DFT results

monoclinic HfO2 (P21/c), aluminum–fluorine defect pair (Al(Hf)–F(O)), charge +1, spin 1/2, on the O site with 3 Hf at a mean 2.08 Å, about C1 symmetry, nucleus: O with 3 Hf at 2.05 to 2.15 Å, 2.67 Å from the atom with the most spin; PBEsol on HSE06 geometries (remark: a lower, rearranged state exists); ¹⁷O A_iso: -7.47 MHz; b(¹⁷O) in A∥ = a + 2b: -16.0 MHz; Voronoi spin population of the atom: 0.103 electrons
low quartz (SiO2), carbon–copper defect pair (C(Si)–Cu(i)), charge +2, spin 1/2, about C1 symmetry, nucleus: O with 2 Si at 1.65 to 1.68 Å and 1 Cu at 2.14 Å, 2.14 Å from the atom with the most spin; DD-PBE0 on HSE06 geometries; ¹⁷O A_iso: -36.2 MHz; b(¹⁷O) in A∥ = a + 2b: -8.88 MHz; quadrupolar coupling constant χ of oxygen-17: 4.39 MHz; Voronoi spin population of the atom: 0.043 electrons